Calculated properties

When Zr2GeSi (P21/m, No. 11) is calculated with r²SCAN, the colour CIELAB (L*) is 75, the colour CIELAB (a*) is 0.00, the colour CIELAB (b*) is 2 and the colour CIELAB (C*) is 2.
We ran r²SCAN on Mo2Ni6Rh (C2/m, No. 12) and found that its colour CIELAB (L*) is 87, its colour CIELAB (a*) is 0.00, its colour CIELAB (b*) is 0.00 and its colour CIELAB (C*) is 0.00.